DFT results

silicon carbide [F-43m], struck C lattice atom, primary knock-on atom with 4 bonds to Si, initial kinetic energy 29.7 eV, directed along [-0.08 -1 -0.75], 33° from head-on with a bonded neighbor, aimed 0.5 Å wide of the C atom 3.0 Å ahead, one 184-atom simulation at 0 K by r2SCAN molecular dynamics => number of vacant C sites left 0.00, number of vacant Si sites left 0.00, number of atoms left out of place (interstitial, shifted or on another element's site) 1, number of atoms that took a like atom's site 1, final distance of the struck atom from its site 2.9 Å